Simulation summary

[HSE06 on r2SCAN+rVV10 geometries] 180° domain wall on the (010) plane of Pca2_1 HfO2, with the tetragonal pattern reversed and the polar layers in register, which is locally Pbca, at -3% biaxial strain across the polar axis (remark: not checked against measurements): calculated band gap (of a single domain, on the supercell's k-mesh) = 6.0 eV, calculated band gap (with the walls, on the supercell's k-mesh) = 6.0 eV, valence band edge relative to the single-domain value = -0.02 eV, conduction band edge relative to a single domain's = -0.07 eV
[B3LYP-D4/C-PCM] the third intermediate in the aqueous cleavage of the Si-N bond of Si(NH2)3-NHSiH3 (a cluster model of silicon nitride) by HF with H3PO4, 3 further explicit waters, etchant at 1 mol/L, its parts already together, associative path; at this point: adduct: Si–N_LG distance (LG: leaving group) = 1.769 Å
[transition-state theory on ωB97M-V//r2SCAN+rVV10] non-crystalline SiO2 with 4.1 surface OH groups per square nanometer, reaction O-H* + Ru(EtCp)2 → O-Ru(EtCp)* + EtCpH (Ru(EtCp)2 = bis(ethylcyclopentadienyl)ruthenium) at a full inhibitor layer of HCOOH (bound by HCOOH + OH* → CHO2* + H2O; 4.1 per nm²), less one molecule per cell,, 1.45 nm² cell, gas at 10 Pa (remark: not checked against measurements; from a constrained structure, not a true saddle; one patch of a glass that a learned potential made; the slab has a lower form; with estimated vibrations): activation energy for reaction out of the adsorbed state from the Arrhenius equation at 250 °C = 3.18 eV, log10 of the rate constant from the adsorbed state in s⁻¹ at 250 °C = -19.5, log10 of the backward rate constant (s⁻¹) at 250 °C = 5.4, log10 γ (γ = reaction probability per collision) at 250 °C = -29.7
[B2GP-PLYP-D3(BJ)//ωB97X-D3(BJ)] SiF(SH) + F channel of gas-phase SiF2(SH) dissociation (remark: not checked against measurements): BDE at 0 K = 4.64 eV
[rev-vdW-DF2 on r2SCAN+rVV10 geometries] one niobium atom on an unsupported, defect-free monolayer of GaS (remark: the same calculation in r2SCAN+rVV10 missed its lab check; a lower state that displaces an atom of the sheet isn't counted): binding energy at the global-minimum site with respect to the free atom, positive if bound = 3.86 eV
[PBEsol] non-polar orthorhombic (Pbcn) HfO2 with In on 6.25% of the cation sites and Ta on 6.25% of the cation sites, stress-free, one quasi-random Hf28In2Ta2O64 cell (remark: not checked against measurements): smallest of the three pseudocubic lattice parameters = 4.896 Å, intermediate edge length of the pseudocubic cell = 5.200 Å, longest pseudocubic lattice parameter = 5.724 Å
[CCSD(T)//ωB97X-D3(BJ)] gas-phase electron–ReOF3 collision process yielding the ReF3⁺ fragment ion, a neutral O atom and 2 free electrons (remark: not checked against measurements): thermochemical reaction threshold ΔE(0 K) = 15.16 eV
[HSE06] N on O's site with added H near the interface of amorphous Al2O3 on amorphous InGaZnO4, 2.5 Å into the amorphous InGaZnO4 from interface 1 (remark: one site in one model; the passivant doesn't stay bonded at the defect; its depth differs with its charge; this method missed its lab check): Fermi contact coupling of 14N at the atom carrying the most spin, charge state +3 = 38.4 MHz
[HSE06] zinc-blende InAs (F-43m), Re on In's site (remark: spin-orbit coupling matters here, and is left out; less sure for a partly filled d or f shell; a charge may not be stable; this method missed its lab check): (2+/+) level relative to the valence band maximum = 0.06 eV, (2+/+) level's depth below the conduction band minimum = 0.36 eV
[TASK on r2SCAN geometries] crystalline InP (F-43m) containing 6.25 S_P impurities per hundred P sites (1.2×10²¹ cm⁻³), periodic array of neutral dopants, at the undoped r2SCAN+rVV10 lattice, no spin-orbit coupling (remark: the same calculation in HSE06 missed its lab check; the band is ill-defined at some k-points; the sampled k-points may miss some valleys): Fermi level position with respect to the valence band edge (EF − Ev) = 2.589 eV, increase in the optical gap ΔEg,opt = 0.889 eV, m*_opt (electrons) = 0.321 m0, ωp (unscreened) = 2.30 eV
[scalar-relativistic Hartree-Fock] neutral Ge atom interacting with a neutral Bi atom in vacuum, lowest electronic state found, relative to the separate atoms (remark: not checked against measurements; lacks spin-orbit coupling, which matters here): interaction energy ΔE_int at 1.8 Å = 7.180 eV, interaction energy ΔE_int at 2 Å = 2.594 eV, interaction energy ΔE_int at 2.2 Å = 0.712 eV
[r2SCAN-D4//ωB97X-D3(BJ)] gas-phase ligand exchange Co(acac)2 + BH3 → CoH(acac) + BH2OC(CH3)(CHC(CH3)(O)), acac: acetylacetonate (remark: not checked against measurements): ΔrH(298 K) = 11.4 kJ/mol
[scalar-relativistic r2SCAN] neutral Sr atom interacting with a neutral Xe atom in vacuum, lowest electronic state found, relative to the separate atoms (remark: not checked against measurements): interaction energy ΔE_int at 0.8 Å = 624.3 eV, interaction energy ΔE_int at 0.9 Å = 402.0 eV, interaction energy ΔE_int at 1 Å = 272.1 eV, interaction energy ΔE_int at 1.1 Å = 190.4 eV, interaction energy ΔE_int at 1.2 Å = 135.3 eV, interaction energy ΔE_int at 1.3 Å = 97.14 eV
[HSE06] zinc-blende GaP (F-43m), vacancy of P, charge 0, spin 1/2, about Cs symmetry, nucleus: P with 4 Ga at 2.35 to 2.39 Å, 4.54 Å from the atom with the most spin, mean of 2 alike (remark: this charge is never the stable one; the isotropic part lacks core polarization): ³¹P principal hyperfine coupling constant (smallest in magnitude) = 51.7 MHz, intermediate-magnitude principal value of the ³¹P hyperfine tensor = 52.5 MHz, ³¹P principal hyperfine coupling constant (largest in magnitude) = 79.2 MHz
[scalar-relativistic CCSD(T)] neutral Ar atom interacting with a neutral W atom in vacuum, lowest electronic state found, relative to the separate atoms (remark: not checked against measurements; lacks spin-orbit coupling, which matters here): interaction energy ΔE_int at 1 Å = 142.7 eV, interaction energy ΔE_int at 1.1 Å = 93.09 eV, interaction energy ΔE_int at 1.2 Å = 62.09 eV, interaction energy ΔE_int at 1.3 Å = 41.95 eV, interaction energy ΔE_int at 1.4 Å = 28.21 eV, interaction energy ΔE_int at 1.5 Å = 18.95 eV
[r2SCAN + T-matrix and Boltzmann transport] alpha-gallia, Al_Ga defect, neutral, 1e20 defects/cm³, averaged over directions (remark: this method missed its lab check): decrease in the lattice contribution to the thermal conductivity at 300 K = 2.8 %, increase in thermal resistivity at 300 K = 1.7 m K/kW
[r2SCAN+rVV10] Ca-Hf co-doped h-BN-like GaN (25% Ca, 25% Hf of cation sites), constrained to be planar, stress-free, one quasi-random Ga24Ca12Hf12N48 cell: effective CN of N = 3.7, average first-shell bond length of N = 2.071 Å
[harmonic transition-state theory on optB88-vdW//rev-vdW-DF2] the reaction Ti(N(CH3)2)* → Ti* + N(CH3)2* on Si/Ti-terminated C54-TiSi2(131) (axes a < b < c) (remark: the same calculation in rev-vdW-DF2 missed its lab check on barriers): log10 of the forward rate constant in s⁻¹ at 200 °C = 1.0, log10 of the forward rate constant in s⁻¹ at 300 °C = 3.0, log10 of the forward rate constant in s⁻¹ at 400 °C = 4.5, log10 of the site-normalized backward rate constant in s⁻¹ at unit coverages, 300 °C = 7.7
[detailed balance with unit sticking on r2SCAN+rVV10//rev-vdW-DF2] ZrBr3 adsorbed on Si-terminated ZrSi2(021) (axes c < a < b) (remark: the same calculation in rev-vdW-DF2 missed its lab check on binding energies): log10(k_des/s⁻¹) at 200 °C = -19.1, log10(k_des/s⁻¹) at 300 °C = -12.7, log10(k_des/s⁻¹) at 400 °C = -8.2
[r2SCAN on r2SCAN+rVV10 geometries] organosilicate glass (SiCOH) with two methyl groups to three Si (modelled as Si27C18O45H54), reaction Si-CH3 + HBr → Si-Br + CH4 of one molecule with one Si-CH3 bond, at one 1.83 Å bond picked as typical, with the attacked Si bonded to 3 O and 1 C, and the leaving C to 3 H and 1 Si at angles of 109°, 110° and 113° to the bond (remark: not checked against measurements; the glass is a bond-switching model): pre-reactive complex energy relative to the separated reactants (free molecule and empty glass) = -0.20 eV
[optB88-vdW//rev-vdW-DF2] the reaction CHCHC* → CHC* + CH* on Ru/Si-terminated CsCl-type RuSi(110) (remark: the same calculation in rev-vdW-DF2 missed its lab check): activation energy (Ea) relative to the adsorbed reactant state = 1.61 eV
[DD-PBE0 on HSE06 geometries] diamond cubic elemental silicon, Zn_Si-F_i associate, charge +1, spin 1, about Cs symmetry, nucleus: Si with 4 Si at 2.36 to 2.37 Å, 3.69 Å from the atom with the most spin, mean of 6 alike (remark: the ground state is unsure; not fully relaxed; sensitive to the k-mesh; the isotropic part lacks core polarization): isotropic HFCC of ²⁹Si = -3.30 MHz, anisotropic ²⁹Si hyperfine constant b (A∥ = a + 2b) = -1.83 MHz
[HSE06 on r2SCAN geometries] amorphous GaZnO_x (Ga/Zn = 1/2), O atom (neighbours Ga at 1.88 Å (which has 4 O), Ga at 1.93 Å (5 O), Zn at 1.97 Å (3 O); 3.16 Å from the defect) at an O vacancy (charge +1; the missing O was bonded to 4 Zn; nearest metals Zn at 1.7 Å, Zn at 1.7 Å, Zn at 2.2 Å, Zn at 3.2 Å and Zn at 3.3 Å) (remark: not checked against measurements; a learned potential made the glass; the structure isn't a minimum in HSE06; this form is never the stable one in HSE06): isotropic ¹⁷O hyperfine constant a_iso = -43.5 MHz, ¹⁷O hyperfine principal value (smallest in magnitude) = -35.9 MHz, principal ¹⁷O hyperfine coupling constant of intermediate magnitude = -36.4 MHz, principal value of A(¹⁷O) with the largest magnitude = -58.2 MHz
[ωB97M-V/SMD//B3LYP-D4] Si(NH2)3–N(CH3)2 + H2O (aqueous Si–N cleavage assisted by H3PO4, SiCN cluster model), 3 further explicit waters, etchant at 1 mol/L, associative path (remark: this method missed its lab check; the change with temperature is unreliable; probably overstates the barrier, as another protonated group would leave first; ωB97M-V's Si-N barriers are far below those from measured etch rates): overall free-energy barrier ΔG‡ (80 °C, largest climb from the reactants or any earlier minimum, even an off-pathway one) = 78.6 kJ/mol, log₁₀(k_TST/s⁻¹) per bond (80 °C, [etchant] = 1 M) = 1.2, overall free-energy barrier ΔG‡ (160 °C, largest climb from the reactants or any earlier minimum, even an off-pathway one) = 77.4 kJ/mol, log₁₀(k_TST/s⁻¹) per bond (160 °C, [etchant] = 1 M) = 3.6